Within RPBE, the (112) eta′-Cu6Sn5 surface is found to have a DFT-RPBE adsorption energy E_ads of H of 0.12 eV, a ΔE_ads(OH) at the RPBE level of 0.11 eV and a ΔE_H* − ΔE_OH* from RPBE of 0.01 eV.
The (001) surface of NiAu3 in P4/mmm (slab: large) was studied in RPBE, where its DFT-RPBE adsorption energy E_ads of H equals 0.18 eV, its DFT-RPBE adsorption energy E_ads of O equals 2.60 eV and its RPBE adsorption energy of H relative to that of O equals -2.42 eV.
the (111) B3Co10Ge surface in Fm-3m, cubic was studied in RPBE, where its DFT-RPBE adsorption energy E_ads of H equals -0.41 eV, its DFT-RPBE adsorption energy E_ads of S equals -1.63 eV and its RPBE adsorption energy of H relative to that of S equals 1.22 eV.
the (101) GaNiSi surface in P4/nmm, tetragonal was studied in RPBE, where its DFT-RPBE adsorption energy E_ads of H equals -0.23 eV.
Within RPBE, the (001) surface of Co2NiSn3 in Cmmm is found to have a DFT-RPBE adsorption energy E_ads of H of -0.75 eV.
The (110) surface of CoNiGa2 in Fm-3m was studied in RPBE, where its DFT-RPBE adsorption energy E_ads of H equals -0.10 eV, its ΔE_ads(CH3) at the RPBE level equals 1.18 eV and its ΔE_H* − ΔE_CH3* from RPBE equals -1.28 eV.
the (110) CsCl-type ruthenium monosilicide surface in Pm-3m, cubic (slab: large) was studied in RPBE, where its DFT-RPBE adsorption energy E_ads of H equals -0.06 eV.
Within RPBE, the (10-10) BrCuMoS surface in P63/m, hexagonal (slab: large) (remark: relaxed again to a volume 10% larger than its try's) is found to have a DFT-RPBE adsorption energy E_ads of H of 0.05 eV.
Within RPBE, the (101) InRh12Sb10Se13 surface in P1, triclinic is found to have a DFT-RPBE adsorption energy E_ads of H of -0.14 eV.
Within RPBE, the (011) surface of Ni3SbAs in Pnma (slab: large) is found to have a DFT-RPBE adsorption energy E_ads of H of -0.04 eV, a DFT-RPBE adsorption energy E_ads of O of 1.24 eV and a RPBE adsorption energy of H relative to that of O of -1.28 eV.
Within RPBE, BiSb4Y5 in I4/m, tetragonal (slab: large) is found to have a DFT-RPBE adsorption energy E_ads of H of 0.86 eV, a ΔE_ads(CO) at the RPBE level of -0.46 eV and a ΔE_H* − ΔE_CO* from RPBE of 1.32 eV.
AgIn5Rh4 in P4/m, tetragonal was studied in RPBE, where its DFT-RPBE adsorption energy E_ads of H equals -0.29 eV.
The (001) surface of Ba5In4Se3 in I4/mmm was studied in RPBE, where its DFT-RPBE adsorption energy E_ads of H equals 0.18 eV.
Within RPBE, the (100) MgS3Zn2 surface in Cmc21, orthorhombic is found to have a DFT-RPBE adsorption energy E_ads of H of 1.84 eV.
Within RPBE, the (110) Ni5Zn8 surface in I-43m, cubic (remark: relaxed again to a volume 8% larger than its try's) is found to have a DFT-RPBE adsorption energy E_ads of H of -0.43 eV, a ΔE_ads(OH) at the RPBE level of -0.11 eV and a ΔE_H* − ΔE_OH* from RPBE of -0.32 eV.
Within RPBE, the (010) surface of CuInS2 in Pna21 is found to have a DFT-RPBE adsorption energy E_ads of H of 0.42 eV.